Simulation summary

| Crystal | Space group | System | Method | Remark | Result |
|---|---|---|---|---|---|
| interstitial Mn in a-SiCN:H with 39 at.% H | - | Fermi energy at midgap | HSE06 on r2SCAN geometries | not checked against measurements; the glass is a bond-switching model; no lower charge was tried | energetically favoured charge state 0.00 e |
| bare Ir(111) slab | - | O atom (in O3Ru; bonded to Ru, and to Ir of the surface; one of 2 alike) of the adsorbed product of the step RuO4 → RuO3* + O*, at a coverage of 0.98/nm² | r2SCAN ΔSCF on r2SCAN+rVV10 geometries | its lab check passed, but had no case like this; the product may have lower forms | binding energy of the O 1s photoemission line (zero at the Fermi level, calibrated using one measured line) 529.66 eV |
| Fe | Im-3m, No. 229 | brittle cleavage along a (100) sheet of Al solutes occupying Fe lattice sites, 3.22 Al atoms/nm² (1 per 4 primitive in-plane cells), charge-neutral supercell, cleavage plane between atomic layers 1.39 Å apart, Al in the crystal prior to cleavage | PBEsol | - | Bader charge on Al 1.66 e; nearest Al–Fe separation 2.462 Å; Al magnetic moment 0.06 μB; out-of-plane expansion at the sheet 0.03 Å |
| amorphous In-Ga-Zn-O (In:Ga:Zn = 2:1:3) | - | Zn atom (bonded to 4 O at 1.95 to 2.04 Å), defect-free quenched configuration #4 | r2SCAN with semicore states | such values missed their lab check; a learned potential made the glass | C_Q(⁶⁷Zn) -13.0 MHz |
| alpha-quartz O2Si | - | vacancy–hydrogen defect pair (Va_Si–H_i), spin moment 1 μB at q = 0, 0 μB at q = -1, metastable structure at q = 0 and -1 | r²SCAN | such barriers missed their lab check, and real ones can be far lower | classical activation energy for electron capture at charge 0, from the CC diagram 2.04 eV; electron capture barrier from Marcus theory (initial charge state 0) 2.00 eV; Marcus hole-capture barrier, q = -1 0.11 eV |
| Al2MgO4 spinel | - | zinc interstitial (Zn_i) | DD-RSH-CAM | - | minimum Zn–O interatomic distance in charge state +2 1.86 Å; minimum Zn–O interatomic distance in charge state 0 1.87 Å; minimum Zn–O interatomic distance in charge state -2 2.02 Å |
| CdS | F-43m, No. 216 | under uniaxial tension along [100], all other stress components relaxed | r²SCAN | - | σ_true (tension, ε = 15%) 6.35 GPa; σ_true (tension, ε = 17.5%) 7.84 GPa; σ_true (tension, ε = 20%) 9.42 GPa; σ_true (tension, ε = 22.5%) 11.1 GPa |
| monoclinic HfO2(-111) fluorinated to 18.3 F atoms/nm² | - | C atom (bonded to 3 H and C; one of 2 alike) of intact adsorbed acetone, at a coverage of 0.76/nm² | PBEsol ΔSCF on r2SCAN+rVV10 geometries | not checked against measurements; the surface is metastable, as it has a lower form; a bond of the surface opens | core-level C 1s binding-energy shift relative to C bonded to 3 H and C in gaseous acetone 0.43 eV |
| the aqueous oxidation of the Ge-H bond of GeH2(SiH3)-H (a cluster model of SiGe) by H2O2 with HF | - | 3 further explicit waters, etchant at 1 mol/L, its parts already together, one-step oxidation | LC-ωPBE-D3(BJ)/SMD//B3LYP-D4 | this method missed its lab check; the change with temperature is unreliable; B3LYP-D4 and ωB97M-V disagree, so the saddle may be misplaced; ωB97M-V's barriers for Ge and SiGe are far above those from measured etch rates | log10 of the pseudo-first-order Eyring rate constant per bond in s⁻¹ at 80 °C and 1 mol/L preassociated etchant -13.8 |
| nitrogen substituting for oxygen near the interface of amorphous Al2O3 on amorphous InGa3Zn2O8 | - | site in the amorphous Al2O3 film, 1.2 Å off interface 1, bonds to 2 aluminum and 1 gallium | HSE06 | one site in one model; this method missed its lab check | (0/-1) charge transition level above the VBM of amorphous InGa3Zn2O8 1.99 eV; separation between the amorphous InGa3Zn2O8 conduction-band edge and the 0/-1 trap level, E_C − E_t 0.87 eV; (0/-1) charge transition level above the VBM of amorphous Al2O3 1.71 eV; separation between the amorphous Al2O3 conduction-band edge and the 0/-1 trap level, E_C − E_t 3.73 eV |
| bare TiN(100) | - | ordered monolayer of the alcohol C8H18O (R-OH → RO* + ½ H2, R = octyl), 4.48 molecules per nm², 2 per cell | rev-vdW-DF2 | this kind of calculation missed its lab check | film thickness from the topmost atom of the uncoated substrate to the topmost atom of the monolayer, ignoring hydrogen 9.5 Å |
| In diffusion along the coincidence interface of Cu(111) with Ti-terminated TiN(111) | - | matched at 4:3 surface cells, rotated by 30°, TiN strained by -2.4% and -2.4% | RPBE | the same calculation in r2SCAN missed its lab check; an idealized interface; may depend on the cell's width | energy penalty for In as an interstitial or interstitialcy relative to its most stable state there 2.77 eV |
| gas-phase protolysis Pt(MeCp)(CH3)2I + HI → Pt(MeCp)(CH3)I2 + CH4 | - | - | transition-state theory with Eckart tunneling on ωB97M-V//ωB97X-D3(BJ) | this method missed its lab check on rates | high-pressure-limit log₁₀(reaction efficiency per collision) at 100 °C -19.3; high-pressure-limit log₁₀(reaction efficiency per collision) at 200 °C -16.3; high-pressure-limit log₁₀(reaction efficiency per collision) at 300 °C -14.3; high-pressure-limit log₁₀(reaction efficiency per collision) at 400 °C -12.9 |
| Si(111), with one OH on each top Si atom | - | ordered monolayer of the aminosilane C16H37NSi (O-H* + R-SiMe2(NMe2) → O-SiMe2R* + HNMe2, R = dodecyl), 2.61 molecules per nm², 1 per cell | rev-vdW-DF2 | not checked against measurements | SAM formation energy per molecule vs the unfunctionalized surface and gas-phase precursor (negative if exothermic) -1.58 eV; SAM formation energy per area vs the unfunctionalized surface and gas-phase precursor (favorable when negative) -4.1 eV/nm² |
| reaction Ru(chd)(CO)3* → Ru(CO)3* + chd* on Al/Ru-terminated RuAl(110) | - | chd: 1,3-cyclohexadiene | rev-vdW-DF2 | this method missed its lab check; a lower path, on which other bonds change too, may exist; the barrier may be far too high, as the path may not begin at the reactant's lowest pose; DFT didn't follow the whole path | E_TS − E_IS, with the adsorbed reactant as initial state 1.76 eV; transition-state energy relative to the gas-phase reactant -2.02 eV |
| RhSi | Pnma | Ga migration by the vacancy mechanism, on Si's site, paired with a vacancy of Si, axes b < a < c | r²SCAN | not checked against measurements | binding energy of the solute–vacancy pair (positive values mean binding) 0.11 eV |